## Mg3Bi [Pm-3m], (111) face, 13.2 Å thick film
DFT-PBEsol results
surface energy γ: 0.51 J/m2

## CuO [P4_2/mmc], (101) face, 5.1 Å thick film
PBE+U results
remark: doubtful: it includes the strain energy of another functional's geometry
surface energy γ: 0.80 J/m2

## Pt [Fm-3m], (001) surface, 9.9 Å film
DFT-PBE results
surface energy γ: 1.86 J/m2
observed: Pt (Fm-3m): mean surface energy = 2.28 J/m² (solid at melting point)

## MgCdS2 [R3m], (11-20) surface, 4.1 Å film
DFT-r2SCAN results
surface energy γ: 0.48 J/m2

## TiNiGe2 [Pmn2_1], (100) face, 7.7 Å thick film
DFT-PBEsol results
surface energy γ: 1.31 J/m2

## Ni2CuSn [Ama2], (010) face, 9.2 Å thick film
DFT-PBEsol results
surface energy γ: 1.42 J/m2

## CrB-type ZrSi, (010) face, 5.0 Å thick film
DFT-PBE results
surface energy γ: 1.74 J/m2

## theta-TaN, (11-20) face, 8.8 Å thick film
DFT-PBEsol results
surface energy γ: 3.46 J/m2

## Cu, (111) face, 8.4 Å thick film
revPBE results
remark: doubtful: it includes the strain energy of another functional's geometry
surface energy γ: 1.17 J/m2
observed: Cu (Fm-3m): mean surface energy = 1.65 J/m² (solid-vapor)

## Cs2FI [P4/mbm], (100) surface, 17.4 Å film
DFT-PBEsol results
surface energy γ: 0.13 J/m2

## NbW [Cmmm], (100) face, 6.4 Å thick film
DFT-PBEsol results
surface energy γ: 3.77 J/m2

## Sr2PbO4-type Cd2SnO4, (010) face, 14.9 Å thick film
MACE-MPA-0 (machine-learned potential) results
surface energy γ: 0.83 J/m2